compound  space group  system  theory  formation enthalpy [eV/atom]
Ga₄SiO₈  No. 12  -  r²SCAN  -2.24
Nd₂Fe₁₅Co₂  No. 166  -  r²SCAN  0.05
ordered Mg₀.₄Cd₀.₆Te₀.₂S₀.₈  No. 36  -  r²SCAN  -1.08
Pr₂Co₂SnC  No. 71  -  r²SCAN  -0.33
Ti₁₀Al₃Sb₃  No. 42  -  r²SCAN  -0.51
Pr₃Au₃Bi₄  No. 220  -  r²SCAN  -0.87
CdGaSbTe  No. 160  -  HSE06  -0.38
Cu₂CdSiTe₂S₂  No. 42  -  r²SCAN+rVV10  -0.37
SrZn₂N₂  No. 164  -  HSEsol  -0.39
K₂SiN₂  No. 122  -  r²SCAN  -0.49
TaCu₂  No. 191  -  r²SCAN  0.03
ScI₂Br  No. 12  -  r²SCAN+rVV10  -1.60
Ge₃Se₄  No. 121  -  r²SCAN+rVV10  -0.08
Al₄SiC₄  No. 62  without spin polarization  r²SCAN  -0.20
Co8Ni  I4/mmm  -  r²SCAN+rVV10  0.01
Zr₈Bi  No. 139  -  r²SCAN  -0.10
CsTb₂Ag₃Se₅  No. 63  -  r²SCAN+rVV10  -1.33
Sc₆S₅  No. 12  -  r²SCAN  -1.93
Y₂MoO₆  No. 121  -  r²SCAN  -3.13
olivine-type Na₂BeF₄  -  -  r²SCAN  -3.25
Sr₃(BO₃)₂  No. 167  -  r²SCAN  -3.10
TiTaC₂  No. 166  -  r²SCAN  -0.90
HfRh6Ge3P  P-6m2  -  r²SCAN  -0.70
YSb₃S₆  No. 11  -  r²SCAN+rVV10  -0.80